Calculated properties

DD-RSH-CAM predicts that interstitial W in ZnTe (remark: a lower state may be missing; this method missed its lab check on levels) has a 300 K emission peak width (FWHM) for capture of a VBM hole by the 0 charge state of 0.26 eV.
rev-vdW-DF2 predicts that CHC(C)O* → CC(C)O* + H* on Ru(10-15) (remark: this method missed its lab check) has a reaction barrier measured from the adsorbed reactant of 0.68 eV.
r2SCAN on HSE06 geometries gives Cu on Zr's site in monoclinic ZrO2 in P21/c (charge +2, spin 3/2, about C1 symmetry, nucleus: Zr with 7 O at 2.04 to 2.36 Å, 2.36 Å from the atom with the most spin) (remark: hardly checked against measurements for such a metal; a lower, rearranged state exists; the ground state is unsure; the isotropic part is numerically unsure by about 3 MHz; the isotropic part lacks core polarization; in a test radical the isotropic part was over 25% off the all-electron value) an a_iso(⁹¹Zr) of 5.89 MHz.
PBEsol gives P42/nmc-phase Hf0.5Zr0.5O2 whose cation sites are 6.25% Lu and whose O sites are 1.56% vacant, the vacancies compensating the dopant (epitaxially strained to the (111) plane of the polar phase at -2% biaxial strain, in its own lowest-energy orientation, single Hf15Zr15Lu2O63 SQS) (remark: not checked against measurements; the tetragonal cell is distorted, and is tetragonal only on average) a shortest lattice parameter of the pseudocubic cell of 5.071 angstrom, a middle pseudocubic lattice parameter of 5.072 angstrom and a long-axis lattice parameter of the pseudocubic cell of 5.179 angstrom.
r2SCAN predicts that the O-Si pair (O_i–Si_Ga) in InGaZnO4 in P2/m (Ga and Zn ordered in rows, charge -1, C1 symmetry, local vibrational mode: the 3rd highest of 4) has a fraction of the mode's kinetic energy on one O atom 1.70 Å from the defect Si atom of 0.42, a kinetic energy distribution (KED) fraction for the Si atom in the defect of 0.18, a fraction of the mode's kinetic energy on one O atom 1.66 Å from the defect Si atom of 0.11, a kinetic energy distribution (KED) fraction for the O atom in the defect of 0.08, a fraction of the mode's kinetic energy on one O atom 1.72 Å from the defect Si atom of 0.07 and a kinetic energy distribution (KED) fraction for one oxygen atom in the vicinity of the defect of 0.05.
PBE0-D3(BJ) gives the gas-phase reaction ZrCp2F2 → ZrCp2F + F a Zr-L bond length in the reactant (L = leaving ligand, bound through F) of 1.937 angstrom, a cumulative Wiberg-Mayer bond order of the leaving ligand to the remaining fragment of 0.77, a relaxed bond stiffness (inverse compliance) of the bond being cleaved of 317 N/m, a sum of Bader atomic charges over the leaving ligand in the reactant of -0.73 e and a bond snapping energy (electronic, unrelaxed fragments) of 609 kJ mol⁻¹.
HSE06-D3(BJ)//r2SCAN+rVV10 gives the reaction Al* + 3 F* + CF3COOH(g) → Al vacancy + AlF2(CF3COO)(g) + HF(g) at a top Al atom (originally bonded to 3 O and 3 F) on fluorinated α-Al2O3(0001), with 15.3 F per nm² (1.37 nm² cell) (remark: r2SCAN+rVV10 missed its lab check on which materials etch) an overall energy of reaction per atom etched of 4.37 eV.
PBEsol on HSE06 geometries predicts that Co substituting for Si in 4H-SiC in P63mc (4H polytype, charge state -1, S = 2, hexagonal Si site, approximately Cs symmetry) (remark: the ground state is unsure; not a gapped ground state in this method) has a N↑ − N↓ summed over all C atoms of 1.19 electrons, a N↑ − N↓ summed over all Co atoms of 2.44 electrons and a N↑ − N↓ summed over all Si atoms of 0.36 electrons.